formula, system, theory, mean Bader charge of the N bonded to it (before the kick) [e], mean Bader charge of the O bonded to it (before the kick) [e], mean Bader charge of the Si bonded to it (before the kick) [e]
"(101̄0) surface of β-phase Si₃N₄, originally clean, then O-substituted (2 N replaced by 3 O, 3.0 per nm²)", "recoil ejection of SiO from the surface, kick along the outward normal to the group SiO as a whole with ligands that it shared with its neighbours, which has 1 Si-N, 2 Si-O and 1 O-Si bonds to the surface and whose Si lies 1.04 Å below the highest atom, 1.32 nm² cell at 0 K", r²SCAN, -2.28, -1.59, 3.15